## uncovered (110) face of tungsten, surface W atom (bonded to 2 H and 10 W; level with the adsorbate-free surface's top heavy atom) beside reacted PH3 (split into HP (on W) and 2 × H (on W)), coverage = 0.88/nm2
r²SCAN ΔSCF on r²SCAN+rVV10 geometries results
remark: its lab check passed, but had no case like this; other products may be lower
W 4f7/2 binding energy (referenced to the Fermi level, calibrated to one measured line): 31.29 eV
tungsten 4f7/2 core-electron binding energy shift (ΔCEBE) from the same level in the substrate: -0.10 eV
initial-state component of the W 4f7/2 binding energy shift with respect to the substrate line: 0.03 eV
W 4f7/2 final-state shift vs. the substrate line: -0.13 eV